Relaxed structures from a DFT study of these cases:
- interstitial O in Ta4N5 (I4/m)
- a neutral N vacancy in Ta4N5 (I4/m); the lowest of the inequivalent N sites
- O trapped at a vacancy of N in Ta4N5 (I4/m); the lowest of the inequivalent N sites
- a neutral Ta vacancy in Ta4N5 (I4/m)
- O trapped at a vacancy of Ta in Ta4N5 (I4/m)
- O migration by the interstitial mechanism in Ta4N5 (I4/m)

They can include metastable forms, forms that only their symmetry keeps from distorting, and reference structures, such as a clean host or a free molecule. Many lattices were held, and may come from another functional. Learned potentials proposed many of the starting structures, and made any amorphous part.

A supercell (75 N, 1 O and 60 Ta atoms), relaxed in r2SCAN:
136
Lattice="10.3099 -3.4366 6.411 -3.4366 -10.3099 -6.411 3.4366 10.3099 -6.411" pbc="T T T"
Ta 1.955 -0.72 -10.71
N 0.002 0.002 -10.735
Ta 0.725 1.952 -10.724
N -0.622 -2.091 -8.583
N 6.277 -2.143 -8.556
N 2.111 -0.626 -8.564
N 2.127 6.303 -8.568
N 0.649 -4.722 -8.539
N 3.445 -3.431 -8.54
Ta 1.511 -2.701 -8.528
Ta 4.169 -1.478 -8.53
N 4.733 0.644 -8.545
Ta 2.697 1.475 -8.546
N 3.422 3.432 -8.549
Ta 1.483 4.18 -8.515
Ta -0.704 -8.804 -6.363
Ta 1.944 -7.59 -6.389
N -0.001 -6.866 -6.409
Ta -1.934 -6.121 -6.439
N 2.806 -5.564 -6.439
Ta 0.725 -4.926 -6.362
N 5.54 -4.065 -6.393
N -1.306 -4.032 -6.386
N 1.301 -2.798 -6.395
N 8.112 -2.793 -6.418
Ta 6.125 -1.934 -6.429
N 4.049 -1.309 -6.401
Ta 1.954 -0.714 -6.414
Ta 8.805 -0.706 -6.38
N -0.005 -0.016 -6.363
N 6.87 -0.001 -6.42
Ta 4.934 0.718 -6.39
N 2.811 1.33 -6.434
Ta 0.713 1.929 -6.366
N 5.559 2.803 -6.425
Ta 6.14 4.925 -6.37
N 4.061 5.547 -6.433
N 2.79 8.123 -6.37
Ta 1.491 -9.578 -4.298
N -0.626 -8.98 -4.252
Ta 4.157 -8.361 -4.278
N 2.122 -7.489 -4.261
N 4.75 -6.236 -4.27
Ta 2.709 -5.384 -4.294
Ta 9.596 -5.394 -4.281
N 0.617 -4.759 -4.256
N 7.521 -4.751 -4.264
Ta 5.411 -4.175 -4.284
N 3.495 -3.436 -4.273
Ta 1.602 -2.77 -4.304
Ta 8.36 -2.712 -4.319
O -0.642 -2.224 -4.291
N 6.266 -2.132 -4.279
Ta 4.21 -1.456 -4.265
N 2.212 -0.668 -4.27
N 4.774 0.641 -4.264
Ta 2.727 1.496 -4.32
Ta 9.564 1.475 -4.294
N 7.496 2.125 -4.268
Ta 5.377 2.716 -4.288
N 3.427 3.444 -4.274
Ta 8.376 4.143 -4.275
Ta 1.491 4.184 -4.272
N 6.248 4.751 -4.255
Ta 4.162 5.384 -4.307
N 2.124 6.24 -4.272
N 4.761 7.5 -4.254
N 8.986 -0.636 -4.246
N -0.012 -0.056 -2.865
N 8.177 -9.71 -2.154
N 4.064 -8.196 -2.155
N 5.568 -4.079 -2.156
N 1.272 -2.77 -2.169
N 8.191 -2.805 -2.152
N 9.67 1.3 -2.152
Ta 0.696 1.88 -2.151
Ta 6.156 4.938 -2.158
N 10.959 5.563 -2.166
N 5.578 -10.967 -2.147
Ta 6.161 -8.826 -2.107
Ta 1.93 -7.573 -2.143
Ta 8.828 -7.596 -2.106
N 6.878 -6.874 -2.123
Ta 4.934 -6.164 -2.119
N 2.799 -5.566 -2.128
Ta 0.704 -4.919 -2.148
Ta 7.6 -4.92 -2.086
Ta 6.146 -1.947 -2.125
N 4.02 -1.317 -2.141
N 10.951 -1.309 -2.13
Ta 1.899 -0.71 -2.114
Ta 8.831 -0.742 -2.111
N 6.882 -0.009 -2.126
Ta 4.922 0.695 -2.133
N 2.779 1.289 -2.137
Ta 7.583 1.936 -2.106
N 5.56 2.794 -2.135
N 8.182 4.054 -2.147
Ta 8.83 6.144 -2.112
N 0.011 0.007 -1.383
Ta 9.58 -5.383 -0.109
N 7.528 -11.541 -0.02
N 6.246 -8.98 0.009
Ta 4.157 -8.362 -0.027
N 4.739 -6.251 0.005
N 7.51 -4.772 0.024
Ta 5.389 -4.18 -0.019
N 3.457 -3.445 -0.007
Ta 1.531 -2.742 0.027
Ta 8.36 -2.713 0.017
N 6.259 -2.141 0.014
Ta 4.187 -1.5 -0.025
N 2.206 -0.649 0.006
N 8.983 -0.624 -0.014
N 4.762 0.631 -0.013
N 11.612 0.61 0.022
Ta 9.585 1.499 -0.014
N 7.497 2.12 0.012
Ta 12.25 2.689 -0.022
N 10.308 3.428 -0.016
Ta 8.36 4.157 -0.019
Ta 11.003 5.364 -0.019
N 8.172 -9.675 2.137
Ta 8.817 -7.665 2.14
N 6.881 -6.901 2.14
Ta 7.495 -4.918 2.117
N 5.542 -4.063 2.138
N 8.113 -2.799 2.149
Ta 6.128 -1.94 2.145
N 4.065 -1.299 2.133
N 10.956 -1.249 2.149
Ta 8.802 -0.712 2.083
N 6.865 -0.001 2.135
N 9.667 1.314 2.143
Ta 8.42 -2.73 4.292
Ta 9.578 -5.354 4.4

A supercell (75 N, 1 O and 60 Ta atoms), relaxed in r2SCAN:
136
Lattice="10.3099 -3.4366 6.411 -3.4366 -10.3099 -6.411 3.4366 10.3099 -6.411" pbc="T T T"
Ta 1.954 -0.731 -10.685
N 0.012 0.005 -10.673
Ta 0.731 1.952 -10.641
N 0.627 -4.753 -8.552
N 6.217 -2.12 -8.593
N 2.127 -0.633 -8.552
N 4.771 0.569 -8.554
Ta 2.734 1.518 -8.559
N 3.421 -3.44 -8.507
Ta 1.471 -2.717 -8.535
N -0.631 -2.117 -8.502
Ta 4.141 -1.501 -8.511
N 3.511 3.524 -8.535
Ta 1.572 4.078 -8.539
N 2.183 6.207 -8.549
Ta -1.954 -6.152 -6.455
Ta 4.923 0.722 -6.474
Ta -0.721 -8.802 -6.442
N 0.007 -6.869 -6.406
N 2.808 -5.588 -6.379
Ta 0.724 -4.936 -6.406
N -1.31 -4.076 -6.374
N 5.606 -4.057 -6.447
N 1.274 -2.788 -6.382
N 8.192 -2.798 -6.426
Ta 6.179 -1.919 -6.437
N 4.071 -1.273 -6.439
Ta 1.924 -0.706 -6.414
Ta 8.841 -0.721 -6.395
N 0.002 0.007 -6.402
N 6.885 0.004 -6.418
N 2.801 1.312 -6.406
Ta 0.732 1.969 -6.445
N 5.584 2.78 -6.368
N 4.079 5.557 -6.412
N 2.774 8.189 -6.393
N 3.577 -3.361 -4.729
Ta 5.391 -4.144 -4.367
Ta 4.203 -1.47 -4.352
N -0.642 -9.009 -4.298
N 2.151 -7.509 -4.289
Ta 2.763 -5.332 -4.257
N 7.515 -4.766 -4.295
N 0.636 -4.739 -4.262
Ta 1.58 -2.762 -4.251
Ta 8.375 -2.717 -4.276
N -0.6 -2.107 -4.283
N 6.249 -2.137 -4.267
N 2.147 -0.662 -4.267
N 8.994 -0.63 -4.28
N 4.751 0.65 -4.307
N 7.508 2.127 -4.29
N 3.439 3.428 -4.269
Ta 8.345 4.16 -4.311
Ta 4.163 5.375 -4.304
N 2.142 6.234 -4.29
Ta 1.472 -9.608 -4.227
Ta 4.154 -8.372 -4.22
N 4.755 -6.227 -4.246
Ta 9.592 -5.373 -4.238
Ta 2.708 1.479 -4.239
Ta 9.583 1.493 -4.211
Ta 5.387 2.71 -4.216
Ta 1.495 4.152 -4.235
N 6.242 4.744 -4.245
N 4.757 7.498 -4.236
O 2.567 -3.875 -2.875
Ta 7.603 -4.933 -2.195
N 5.561 -4.095 -2.181
N 4.056 -1.31 -2.188
Ta 8.793 -0.706 -2.168
Ta 0.72 1.933 -2.161
N 8.165 4.068 -2.161
N 5.571 -10.937 -2.124
N 8.216 -9.686 -2.141
Ta 6.181 -8.819 -2.139
N 4.086 -8.248 -2.136
Ta 1.896 -7.68 -2.134
Ta 8.844 -7.599 -2.122
N 6.905 -6.874 -2.142
Ta 4.943 -6.183 -2.09
Ta 0.901 -4.761 -2.111
N 8.175 -2.799 -2.127
Ta 6.139 -1.971 -2.092
N 10.917 -1.325 -2.133
Ta 1.9 -0.665 -2.125
N 6.854 -0.014 -2.139
Ta 4.925 0.72 -2.145
N 2.837 1.349 -2.127
N 9.701 1.32 -2.134
Ta 7.588 1.935 -2.133
N 5.544 2.812 -2.119
Ta 6.142 4.942 -2.083
N 10.883 5.566 -2.11
Ta 8.82 6.146 -2.103
N 2.838 -5.869 -2.046
N 1.069 -2.591 -2.012
Ta 9.583 1.482 -0.057
N 7.511 -11.619 0.013
N 6.251 -9 0.026
Ta 4.169 -8.382 -0.049
N 4.789 -6.258 0.013
Ta 2.738 -5.39 0.02
N 7.497 -4.73 -0.026
Ta 5.372 -4.152 -0.009
N 3.422 -3.432 -0.008
Ta 8.382 -2.723 0.018
N 6.243 -2.104 -0.009
Ta 4.15 -1.488 -0.03
N 2.115 -0.626 -0.012
N 9.004 -0.634 -0.015
N 4.736 0.63 0.014
N 11.622 0.642 0.016
N 7.515 2.117 0.027
Ta 5.39 2.696 -0.026
Ta 12.254 2.725 -0.043
N 10.308 3.426 -0.016
Ta 8.359 4.154 -0.008
Ta 11.027 5.368 0.028
Ta 9.57 -5.378 0.05
Ta 1.484 -2.713 0.076
N 8.174 -9.657 2.129
N 5.533 -4.072 2.144
N 8.165 -2.807 2.121
Ta 6.138 -1.943 2.067
N 4.061 -1.332 2.14
N 10.934 -1.31 2.11
Ta 8.815 -0.72 2.144
N 6.869 -0.002 2.13
N 9.676 1.311 2.11
Ta 8.811 -7.57 2.18
N 6.855 -6.875 2.157
Ta 7.566 -4.931 2.15
Ta 9.494 -5.318 4.206
N 10.258 -3.421 4.244
Ta 8.315 -2.676 4.24

A supercell (74 N, 1 O and 60 Ta atoms), relaxed in r2SCAN:
135
Lattice="10.3099 -3.4366 6.411 -3.4366 -10.3099 -6.411 3.4366 10.3099 -6.411" pbc="T T T"
Ta 1.978 -0.743 -10.689
N -0.006 -0.049 -10.685
Ta 0.677 1.846 -10.683
N 0.624 -4.75 -8.569
N -0.629 -2.118 -8.572
N 2.123 -0.626 -8.556
N 4.752 0.629 -8.557
N 2.118 6.236 -8.581
N 3.44 -3.443 -8.537
Ta 1.503 -2.717 -8.535
N 6.237 -2.127 -8.546
Ta 4.149 -1.496 -8.548
Ta 2.718 1.489 -8.512
N 3.428 3.44 -8.546
Ta 1.501 4.168 -8.429
Ta -0.72 -8.822 -6.451
Ta -1.936 -6.14 -6.528
Ta 1.932 -7.589 -6.416
N -0.01 -6.872 -6.413
N 2.817 -5.56 -6.395
Ta 0.734 -4.929 -6.436
N -1.322 -4.072 -6.381
N 5.554 -4.063 -6.392
N 1.3 -2.805 -6.401
N 8.18 -2.809 -6.416
Ta 6.162 -1.937 -6.404
N 4.07 -1.309 -6.415
Ta 1.945 -0.727 -6.428
Ta 8.82 -0.723 -6.407
N -0.004 -0.01 -6.423
N 6.875 0.005 -6.416
Ta 4.928 0.726 -6.427
N 2.814 1.312 -6.388
Ta 0.724 1.921 -6.443
N 5.572 2.802 -6.411
N 4.06 5.558 -6.393
N 2.807 8.19 -6.387
Ta 1.488 -9.59 -4.272
N -0.657 -9.015 -4.276
Ta 4.167 -8.365 -4.275
N 2.126 -7.509 -4.276
N 4.742 -6.231 -4.272
Ta 2.704 -5.384 -4.28
Ta 9.575 -5.408 -4.273
N 0.612 -4.753 -4.271
N 7.513 -4.745 -4.276
Ta 5.384 -4.159 -4.278
N 3.44 -3.437 -4.276
Ta 1.497 -2.726 -4.278
Ta 8.356 -2.702 -4.269
N -0.636 -2.126 -4.275
N 6.249 -2.122 -4.273
Ta 4.16 -1.487 -4.276
N 2.129 -0.646 -4.272
N 9.002 -0.614 -4.278
N 4.754 0.626 -4.276
Ta 2.723 1.486 -4.271
Ta 9.533 1.49 -4.275
N 7.523 2.13 -4.274
Ta 5.39 2.712 -4.272
N 3.439 3.432 -4.274
Ta 1.478 4.149 -4.275
Ta 8.348 4.175 -4.28
N 6.235 4.748 -4.272
Ta 4.161 5.376 -4.28
N 2.126 6.226 -4.275
N 4.746 7.496 -4.273
N 8.209 -9.682 -2.172
N 4.067 -8.183 -2.16
N 2.815 -5.56 -2.156
N 5.556 -4.065 -2.159
N 10.954 -1.292 -2.174
N 2.816 1.314 -2.159
N 9.709 1.312 -2.166
N 8.184 4.069 -2.155
N 10.932 5.564 -2.154
N 5.572 -10.938 -2.134
Ta 6.155 -8.816 -2.101
Ta 1.934 -7.589 -2.134
Ta 8.821 -7.589 -2.089
N 6.876 -6.87 -2.123
Ta 4.934 -6.153 -2.103
Ta 0.736 -4.927 -2.107
Ta 7.595 -4.926 -2.107
N 1.3 -2.802 -2.148
N 8.182 -2.81 -2.13
Ta 6.162 -1.937 -2.143
N 4.071 -1.309 -2.135
Ta 1.944 -0.725 -2.118
Ta 8.819 -0.723 -2.148
N 6.875 0.005 -2.133
Ta 4.93 0.724 -2.125
Ta 0.724 1.918 -2.11
Ta 7.612 1.943 -2.103
N 5.572 2.802 -2.136
Ta 6.14 4.929 -2.102
Ta 8.82 6.15 -2.101
N 7.519 -11.6 0.037
N 6.273 -8.999 0.028
Ta 4.174 -8.37 -0.034
N 4.75 -6.242 0.015
Ta 2.705 -5.381 -0.031
Ta 9.571 -5.383 -0.037
N 7.496 -4.744 0.017
Ta 5.385 -4.16 -0.032
N 3.441 -3.443 -0.01
Ta 1.504 -2.719 -0.01
Ta 8.368 -2.704 0.008
N 6.237 -2.125 -0.004
Ta 4.15 -1.495 0.001
N 2.12 -0.627 0.005
N 9.011 -0.63 -0.001
N 4.75 0.629 0.009
N 11.649 0.627 0.036
Ta 9.592 1.49 -0.037
N 7.505 2.127 0.022
Ta 12.253 2.721 -0.049
N 10.312 3.439 -0.016
Ta 8.374 4.156 -0.03
Ta 11.031 5.386 -0.033
O 8.157 -9.689 2.137
Ta 8.84 -7.518 2.134
N 6.855 -6.879 2.136
Ta 7.575 -4.934 2.139
N 5.559 -4.061 2.139
N 8.184 -2.809 2.134
Ta 6.153 -1.94 2.134
N 4.071 -1.325 2.138
N 10.944 -1.316 2.135
Ta 8.824 -0.727 2.142
N 6.879 0.005 2.137
N 9.666 1.313 2.136
Ta 9.571 -5.384 4.309
N 10.304 -3.448 4.284
Ta 8.366 -2.703 4.26

A supercell (75 N, 1 O and 59 Ta atoms), relaxed in r2SCAN:
135
Lattice="10.3099 -3.4366 6.411 -3.4366 -10.3099 -6.411 3.4366 10.3099 -6.411" pbc="T T T"
Ta 1.946 -0.715 -10.652
N -0.003 -0.022 -10.691
Ta 0.721 1.928 -10.647
N 0.676 -4.738 -8.594
Ta 1.476 -2.706 -8.59
N -0.616 -2.123 -8.582
N 6.239 -2.143 -8.557
N 4.746 0.659 -8.553
Ta 2.703 1.483 -8.591
N 2.084 6.239 -8.581
N 3.429 -3.419 -8.548
Ta 4.162 -1.474 -8.527
N 2.114 -0.622 -8.54
N 3.448 3.41 -8.516
Ta 1.492 4.155 -8.507
N 3.806 5.647 -6.521
Ta -0.729 -8.849 -6.407
Ta 1.873 -7.575 -6.365
N -0.037 -6.86 -6.397
Ta -1.948 -6.152 -6.405
Ta 4.898 -6.135 -6.382
N 2.777 -5.564 -6.373
Ta 0.711 -4.896 -6.351
N -1.333 -4.055 -6.429
N 5.509 -4.041 -6.4
N 1.299 -2.815 -6.407
N 8.168 -2.789 -6.404
Ta 6.153 -1.919 -6.409
N 4.031 -1.408 -6.419
Ta 1.968 -0.744 -6.421
Ta 8.805 -0.738 -6.432
N 0.019 -0.006 -6.413
N 6.899 0.021 -6.412
Ta 4.932 0.624 -6.396
N 2.797 1.27 -6.403
Ta 0.714 1.925 -6.411
Ta 7.598 2.013 -6.4
N 5.54 2.722 -6.387
N 2.79 8.225 -6.41
O 5.887 5.661 -5.715
Ta 4.352 5.345 -4.526
Ta 9.576 -5.407 -4.357
Ta 5.443 2.658 -4.365
Ta 1.518 -9.583 -4.281
N -0.615 -8.984 -4.302
Ta 4.169 -8.333 -4.315
Ta 2.71 -5.367 -4.286
N 7.508 -4.745 -4.255
Ta 5.377 -4.16 -4.314
N 3.43 -3.426 -4.251
N 6.245 -2.134 -4.265
Ta 4.16 -1.471 -4.298
N 2.13 -0.625 -4.29
N 9.005 -0.633 -4.312
N 4.758 0.636 -4.251
Ta 9.599 1.504 -4.306
N 3.509 3.45 -4.338
Ta 1.546 4.133 -4.335
Ta 8.313 4.135 -4.35
N 2.219 6.18 -4.262
N 4.713 7.534 -4.345
N 2.155 -7.498 -4.228
N 4.743 -6.219 -4.21
N 0.631 -4.764 -4.225
Ta 1.485 -2.713 -4.224
Ta 8.372 -2.718 -4.213
N -0.636 -2.141 -4.25
Ta 2.723 1.51 -4.227
N 7.539 2.086 -4.214
N 6.243 4.492 -3.93
N 8.179 -9.674 -2.168
N 4.075 -8.193 -2.152
N 2.743 -5.596 -2.17
N 5.6 -4.088 -2.172
N 4.092 -1.24 -2.185
Ta 1.942 -0.718 -2.168
Ta 8.816 -0.728 -2.18
N 9.676 1.309 -2.159
Ta 0.723 1.933 -2.174
N 10.942 5.561 -2.16
N 5.563 -10.935 -2.103
Ta 6.186 -8.769 -2.101
Ta 8.87 -7.595 -2.104
N 6.858 -6.861 -2.122
Ta 0.708 -4.962 -2.097
Ta 7.596 -4.976 -2.107
N 1.308 -2.808 -2.076
N 8.218 -2.834 -2.113
Ta 6.196 -1.918 -2.141
N 10.934 -1.317 -2.115
N -0.002 -0.022 -2.132
N 6.906 0.039 -2.132
Ta 4.967 0.706 -2.128
N 2.817 1.322 -2.112
N 5.58 2.759 -2.056
N 8.207 4.074 -2.128
Ta 8.815 6.14 -2.073
Ta 1.983 -7.577 -1.983
Ta 4.799 -6.134 -2.036
Ta 7.62 2.006 -2.034
Ta 6.157 4.959 -2.04
N 3.743 -3.121 -0.289
N 7.529 -11.618 0.002
N 6.247 -8.995 0.001
N 4.775 -6.22 0.024
Ta 9.592 -5.368 -0.013
N 7.49 -4.744 0.004
Ta 5.355 -4.216 -0.014
Ta 1.786 -2.997 -0.029
Ta 8.37 -2.713 -0.02
N 6.269 -2.141 -0.002
Ta 4.326 -1.273 -0.001
N 2.208 -0.764 -0.009
N 9.013 -0.638 0.011
N 11.623 0.638 -0.003
N 4.827 0.729 -0.002
Ta 9.576 1.479 0.019
N 7.479 2.119 0.033
Ta 12.164 2.772 0.001
N 10.234 3.458 0.025
Ta 10.982 5.4 -0.005
Ta 8.822 -7.592 2.079
N 6.865 -6.865 2.119
Ta 7.587 -4.939 2.107
N 5.543 -4.081 2.15
N 8.203 -2.821 2.107
Ta 6.178 -1.925 2.136
N 10.939 -1.316 2.116
N 8.179 -9.681 2.168
N 4.085 -1.285 2.155
Ta 8.828 -0.729 2.206
N 6.9 0.02 2.156
N 9.683 1.306 2.176
Ta 8.375 -2.723 4.232
Ta 9.563 -5.411 4.365

A supercell (75 N, 1 O and 59 Ta atoms), relaxed in r2SCAN:
135
Lattice="10.3099 -3.4366 6.411 -3.4366 -10.3099 -6.411 3.4366 10.3099 -6.411" pbc="T T T"
Ta 1.936 -0.731 -10.651
N -0.006 -0.03 -10.687
Ta 0.723 1.925 -10.649
N 0.654 -4.746 -8.638
N 3.407 -3.425 -8.562
Ta 1.461 -2.704 -8.594
N -0.637 -2.13 -8.57
N 6.239 -2.143 -8.552
N 4.751 0.639 -8.557
Ta 2.725 1.513 -8.577
N 2.139 6.204 -8.569
Ta 4.147 -1.485 -8.543
N 2.124 -0.616 -8.539
Ta 1.532 4.161 -8.488
N 3.493 3.452 -8.43
Ta -0.732 -8.849 -6.412
Ta 1.873 -7.583 -6.412
N -0.042 -6.869 -6.412
Ta -1.953 -6.157 -6.411
Ta 4.817 -6.097 -6.411
N 2.73 -5.549 -6.411
Ta 0.691 -4.904 -6.412
N 5.463 -4.024 -6.412
N 1.294 -2.819 -6.411
N 8.156 -2.79 -6.411
Ta 6.147 -1.922 -6.412
N 4.025 -1.4 -6.41
Ta 1.971 -0.746 -6.411
Ta 8.801 -0.747 -6.412
N 0.02 0.002 -6.411
N 6.905 0.02 -6.411
Ta 4.94 0.613 -6.412
N 2.796 1.273 -6.411
Ta 0.706 1.929 -6.411
N 5.56 2.685 -6.411
O 5.636 5.344 -6.411
N 3.606 5.86 -6.411
Ta 4.335 5.325 -4.643
Ta 9.552 -5.437 -4.366
Ta 5.442 2.684 -4.396
N 3.493 3.452 -4.392
Ta 8.3 4.141 -4.361
Ta 1.513 -9.603 -4.273
N -0.623 -9 -4.287
Ta 4.155 -8.318 -4.336
N 2.125 -7.515 -4.278
Ta 2.687 -5.356 -4.314
N 7.501 -4.746 -4.253
Ta 5.358 -4.162 -4.326
N 3.407 -3.425 -4.26
N -0.638 -2.131 -4.251
N 6.238 -2.144 -4.271
Ta 4.147 -1.485 -4.278
N 2.124 -0.615 -4.283
N 9.007 -0.633 -4.313
N 4.751 0.639 -4.266
Ta 9.606 1.531 -4.302
Ta 1.533 4.161 -4.335
N 2.138 6.204 -4.253
N 4.759 7.469 -4.349
N 4.726 -6.226 -4.239
N 0.654 -4.747 -4.184
Ta 1.461 -2.704 -4.229
Ta 8.38 -2.724 -4.213
Ta 2.725 1.513 -4.245
N 7.526 2.094 -4.238
N 6.236 4.649 -4.112
N 2.799 -5.661 -2.3
N 8.184 -9.675 -2.181
N 4.087 -8.219 -2.173
N 5.572 -4.083 -2.157
Ta 6.183 -1.927 -2.151
N 4.083 -1.284 -2.158
Ta 1.935 -0.731 -2.172
Ta 8.822 -0.725 -2.198
N 9.671 1.309 -2.165
Ta 0.723 1.925 -2.173
N 8.162 4.084 -2.172
N 10.938 5.564 -2.158
N 5.57 -10.943 -2.098
Ta 6.167 -8.778 -2.11
Ta 8.913 -7.623 -2.078
N 6.892 -6.88 -2.13
Ta 4.863 -6.171 -2.05
Ta 7.575 -4.971 -2.117
N 1.322 -2.841 -2.062
N 8.21 -2.828 -2.107
N 10.941 -1.301 -2.116
N -0.006 -0.03 -2.136
N 6.899 0.024 -2.15
Ta 4.951 0.706 -2.138
N 2.814 1.309 -2.124
Ta 7.592 1.991 -2.075
N 5.562 2.795 -2.134
Ta 6.124 4.954 -2.098
Ta 8.794 6.149 -2.086
Ta 2.005 -7.626 -2.016
Ta 0.899 -4.985 -1.768
N 7.526 -11.625 0
N 6.252 -9.005 0
Ta 4.178 -8.291 -0.001
N 8.952 -7.483 0
N 4.792 -6.227 0
Ta 9.601 -5.359 0.001
N 7.498 -4.745 -0.001
Ta 5.359 -4.224 0.001
N 3.702 -3.164 0
Ta 1.776 -2.908 0
Ta 8.363 -2.712 -0.001
N 6.262 -2.149 0.001
Ta 4.34 -1.261 -0.002
N 2.218 -0.741 0
N 9.001 -0.641 0
N 4.833 0.731 0
N 11.579 0.67 0
Ta 9.518 1.475 0
N 7.443 2.129 0
Ta 12.02 2.844 0
N 10.111 3.488 0
N 13.038 4.852 -0.001
Ta 10.934 5.426 0.001
Ta 8.911 -7.624 2.079
N 6.891 -6.879 2.129
Ta 7.575 -4.971 2.115
N 8.209 -2.828 2.107
N 10.941 -1.301 2.115
N 6.899 0.025 2.149
N 8.187 -9.677 2.181
N 5.571 -4.082 2.157
Ta 6.183 -1.927 2.152
N 4.084 -1.283 2.156
Ta 8.821 -0.724 2.198
N 9.671 1.309 2.165
Ta 8.38 -2.724 4.214
Ta 9.552 -5.437 4.365

A supercell (75 N, 1 O and 59 Ta atoms), relaxed in r2SCAN:
135
Lattice="10.3099 -3.4366 6.411 -3.4366 -10.3099 -6.411 3.4366 10.3099 -6.411" pbc="T T T"
N -0.001 -0.006 -10.671
Ta 1.944 -0.716 -10.622
Ta 0.717 1.946 -10.647
N 0.632 -4.727 -8.554
Ta 1.467 -2.699 -8.564
N 6.237 -2.131 -8.556
N 4.746 0.655 -8.551
Ta 2.718 1.517 -8.576
N 2.139 6.242 -8.553
N 3.418 -3.419 -8.535
N -0.637 -2.118 -8.55
Ta 4.165 -1.469 -8.509
N 2.116 -0.608 -8.544
N 3.477 3.43 -8.506
Ta 1.511 4.164 -8.507
Ta 1.94 -0.728 -6.461
Ta -0.743 -8.826 -6.413
Ta 1.866 -7.573 -6.366
N -0.04 -6.847 -6.383
Ta -1.965 -6.135 -6.391
N 2.801 -5.579 -6.36
Ta 0.712 -4.899 -6.358
N -1.335 -4.056 -6.406
N 5.541 -4.063 -6.398
N 1.291 -2.808 -6.384
N 8.176 -2.802 -6.417
Ta 6.152 -1.931 -6.412
N 4.012 -1.412 -6.412
Ta 8.803 -0.763 -6.375
N 6.915 0.017 -6.397
Ta 4.956 0.588 -6.403
N 2.787 1.272 -6.415
Ta 0.693 1.927 -6.408
N 5.557 2.705 -6.405
N 4.107 5.643 -6.398
N 2.783 8.2 -6.411
Ta 5.39 2.692 -4.407
Ta 8.094 4.272 -4.425
Ta 4.15 5.341 -4.373
Ta 1.511 -9.584 -4.286
N -0.623 -8.988 -4.29
Ta 4.172 -8.326 -4.334
N 4.752 -6.229 -4.251
Ta 2.709 -5.377 -4.281
Ta 9.596 -5.397 -4.293
N 7.503 -4.762 -4.27
Ta 5.362 -4.164 -4.291
N 3.429 -3.431 -4.258
N 6.238 -2.153 -4.258
N -0.62 -2.109 -4.266
Ta 4.162 -1.467 -4.303
N 2.121 -0.629 -4.308
N 8.989 -0.628 -4.295
N 4.752 0.655 -4.258
Ta 9.653 1.577 -4.302
N 7.534 2.183 -4.254
N 3.45 3.401 -4.33
Ta 1.511 4.16 -4.332
N 2.127 6.247 -4.254
N 4.762 7.502 -4.326
N 2.148 -7.499 -4.238
N 0.644 -4.737 -4.206
Ta 1.49 -2.708 -4.215
Ta 8.364 -2.731 -4.232
Ta 2.68 1.471 -4.235
N 6.013 4.546 -3.938
N 8.195 -9.679 -2.164
N 4.085 -8.225 -2.175
N 6.887 -6.881 -2.165
N 2.78 -5.621 -2.183
N 5.549 -4.095 -2.151
N 4.072 -1.221 -2.198
Ta 1.936 -0.68 -2.166
Ta 8.806 -0.735 -2.201
N 9.673 1.303 -2.172
Ta 0.72 1.958 -2.184
N 8.155 4.107 -2.179
N 5.561 -10.946 -2.103
Ta 6.187 -8.813 -2.114
Ta 8.835 -7.597 -2.108
Ta 4.876 -6.201 -2.069
Ta 7.585 -4.945 -2.134
N 1.291 -2.79 -2.128
N 8.192 -2.821 -2.104
Ta 6.169 -1.915 -2.127
N 10.938 -1.306 -2.112
N 6.907 0.046 -2.15
Ta 4.979 0.711 -2.143
N 2.817 1.351 -2.113
Ta 7.62 2.038 -2.058
N 5.58 2.758 -2.057
N 10.936 5.567 -2.123
Ta 8.795 6.152 -2.095
Ta 2.008 -7.584 -2.01
Ta 0.755 -4.967 -2.046
Ta 6.121 4.974 -2.006
N 3.471 -3.037 -0.339
N 5.034 -6.385 -0.071
Ta 1.626 -2.747 -0.064
N 7.522 -11.612 -0.001
N 6.242 -9.036 0.001
Ta 4.206 -8.272 -0.022
Ta 9.577 -5.382 0.012
N 7.455 -4.714 0.003
Ta 5.215 -4.219 -0.026
N 10.3 -3.441 -0.004
Ta 8.337 -2.731 0.024
N 6.191 -2.171 -0.002
Ta 4.272 -1.275 -0.023
N 2.147 -0.653 0.013
N 9.003 -0.629 -0.014
N 11.639 0.625 -0.011
N 4.801 0.723 -0.015
Ta 9.6 1.494 -0.008
N 7.487 2.103 0.014
Ta 12.256 2.73 0.006
N 10.312 3.444 -0.002
Ta 8.376 4.143 -0.002
Ta 11.013 5.4 0.01
O 3.631 -4.811 0.871
Ta 8.794 -7.569 2.113
N 8.205 -2.817 2.121
Ta 6.16 -1.934 2.132
N 10.926 -1.309 2.11
N 6.883 0.024 2.133
N 8.174 -9.688 2.171
N 6.783 -6.815 2.153
Ta 7.596 -4.968 2.153
N 5.654 -4.061 2.193
N 4.077 -1.287 2.153
Ta 8.805 -0.722 2.166
N 9.671 1.303 2.151
Ta 8.359 -2.715 4.21
Ta 9.582 -5.381 4.282
N 10.298 -3.428 4.266
